Simulation summary

formula  case  method  remark  reaction barrier with respect to the adsorbed initial state [eV]  relative energy of the TS (separated reactants = 0) [eV]  activation barrier for the reverse reaction, starting from the adsorbed products [eV]  maximum rise in energy from any state to a later one on the full reaction and desorption profile [eV]
α-cristobalite SiO2(101) with 4.9 single silanols per nm²  reaction O-Ta(NMe2)4* + H2S → O-Ta(NMe2)3(SH)* + HNMe2 (co-reactant's ligand exchange; following O-H* + Ta(NMe2)5 → O-Ta(NMe2)4* + HNMe2; the grafted Ta is bonded to one O of the surface), 1.63 nm² cell  RPBE//r2SCAN+rVV10  r2SCAN+rVV10 missed its lab check on barriers; a lower path may exist  0.14  0.13  0.69  0.14